We ran r2SCAN+SOC on the (010) surface of VPd11 (space group Cmmm) (17.4 Å film) (remark: doubtful: it includes the strain energy of another functional's geometry) and found that its surface energy σ is 1.68 J/m^2.
We ran PET-OMat-S (machine-learned potential) on the InMg7Sn2 (1 0 0) surface (space group I4/mmm, tetragonal) (9.6 Å thick film) and found that its surface energy σ is 0.52 J/m^2.
We ran DFT (r2SCAN) on the Br3CsIn (0 1 0) surface (space group P-1, triclinic) (7.5 Å thick film) and found that its surface energy σ is 0.12 J/m^2.
When the AgCuLa (1 1 0) surface (space group C2/m, monoclinic) (7.7 Å thick film) is calculated with WC (remark: doubtful: it includes the strain energy of another functional's geometry), the surface energy σ is 1.49 J/m^2.
We ran hybrid DFT (HSE06) on the Ni3O6Tl (1 0 0) surface (space group C2/m, monoclinic) (9.4 Å thick film) (remark: doubtful: it includes the strain energy of another functional's geometry) and found that its surface energy σ is 0.15 J/m^2.
When the MoPt5V4 (1 0 1) surface (space group P4/mmm, tetragonal) (10.6 Å thick film) is calculated with AM05 (remark: doubtful: it includes the strain energy of another functional's geometry), the surface energy σ is 3.14 J/m^2.
When the Cd2MgSe2Te (11-20) surface (space group P3m1, trigonal) (8.7 Å thick film) is calculated with rMS-RPBEl (remark: doubtful: it includes the strain energy of another functional's geometry), the surface energy σ is 0.20 J/m^2.
We ran hybrid DFT (HSE06) on the (001) surface of Mg4LaIr2 (space group P42/mnm) (10.0 Å film) (remark: doubtful: it includes the strain energy of another functional's geometry) and found that its surface energy σ is 1.21 J/m^2.
We ran hybrid DFT (HSE06) on the (001) surface of CsZnBr3 (space group C2/m) (17.4 Å film) and found that its surface energy σ is 0.05 J/m^2.
When the Pd7Sc3 (1 0 0) surface (space group C2/m, monoclinic) (21.1 Å thick film) is calculated with MACE-MPA-0 (machine-learned potential), the surface energy σ is 1.33 J/m^2.
When the CrP (1 0 0) surface (space group I41md, tetragonal) (7.5 Å thick film) is calculated with DFT (PBEsol) (remark: doubtful), the surface energy σ is 2.63 J/m^2.
We ran SevenNet-l3i5 (machine-learned potential) on the (001) surface of ErTiGe (space group P4/nmm) (7.6 Å film) and found that its surface energy σ is 0.52 J/m^2.